{"compound": "cesium bromodiiodide (CsI2Br)", "space_group": "Pnma", "system": "(001) surface, 4.8 Å film", "method": "PET-MAD-S 1.6 (machine-learned potential)", "surface energy [J/m²]": 0.11}
{"compound": "MgZn2SSe2", "space_group": "I-4m2", "system": "(100) surface, 7.9 Å film", "method": "PBEsol", "ionization potential [eV]": 5.97}
{"compound": "yttrium disulfide (YS2)", "space_group": "C2/m", "system": "(010) surface, 4.3 Å film", "method": "LDA", "electron affinity [eV]": 3.71}
{"compound": "Sr3Co2O4Cl2", "system": "(101) film, about 8 Å thick", "method": "GAM", "density of states within about 0.2 eV of the Fermi level [states/eV per atom]": 0.366, "spin polarisation near the Fermi level [%]": -84.51, "largest spin moment on one atom [μB]": 2.293}